Computed values

crystal	symmetry	case	functional	remark	result
o-HfO<sub>2</sub>	Pca2<sub>1</sub>	point defect As<sub>O</sub>, Wyckoff 4a site, coordinated by 3 Hf and 1 O, mean neighbour distance 2.21 Å	r²SCAN	-	Bader charge on As for defect charge state q = +5 1.69 e; Bader charge on As for defect charge state q = +3 0.65 e; Bader charge on As for defect charge state q = +1 -0.38 e; Bader charge on As for defect charge state q = 0 -0.87 e; Bader charge on As for defect charge state q = -1 -1.32 e
2H-WSe<sub>2</sub>	-	point defect As<sub>i</sub>	r2SCAN+rVV10	-	Bader charge on As for defect charge state q = +2 0.59 e; Bader charge on As for defect charge state q = 0 -0.22 e; Bader charge on As for defect charge state q = -1 -0.26 e
alpha-quartz GeO2	P3121	As on Ge's site	r²SCAN	-	Bader charge on As for defect charge state q = +1 2.91 e; Bader charge on As for defect charge state q = -1 1.91 e
cubic SrTiO<sub>3</sub>	-	point defect As<sub>Ti</sub>	r²SCAN	this charge state isn't settled	Bader charge on As for defect charge state q = -1 1.85 e
h-BN	P6<sub>3</sub>/mmc	point defect As<sub>B</sub>	r2SCAN+rVV10	-	Bader charge on As for defect charge state q = +2 2.42 e; Bader charge on As for defect charge state q = +1 1.85 e; Bader charge on As for defect charge state q = 0 1.58 e; Bader charge on As for defect charge state q = -2 0.71 e
rutile (TiO<sub>2</sub>)	-	point defect As<sub>Ti</sub>	r²SCAN	this charge state isn't settled	Bader charge on As for defect charge state q = +1 2.92 e; Bader charge on As for defect charge state q = -1 2.01 e
trigonal YOF	-	point defect As<sub>Y</sub>	r²SCAN	-	Bader charge on As for defect charge state q = +2 2.78 e; Bader charge on As for defect charge state q = 0 1.80 e; Bader charge on As for defect charge state q = -2 0.62 e
sapphire (Al<sub>2</sub>O<sub>3</sub>)	-	point defect As<sub>Al</sub>	r²SCAN	-	Bader charge on As for defect charge state q = +2 2.90 e; Bader charge on As for defect charge state q = 0 1.77 e; Bader charge on As for defect charge state q = -1 1.20 e; Bader charge on As for defect charge state q = -2 0.55 e; Bader charge on As for defect charge state q = -4 -0.83 e
2H-WS<sub>2</sub>	-	point defect As<sub>i</sub>	r2SCAN+rVV10	-	Bader charge on As for defect charge state q = +2 0.87 e; Bader charge on As for defect charge state q = -1 -0.10 e
B3 AlP	-	point defect As<sub>i</sub>	r²SCAN	the guest may have taken a host atom's site	Bader charge on As for defect charge state q = +3 0.30 e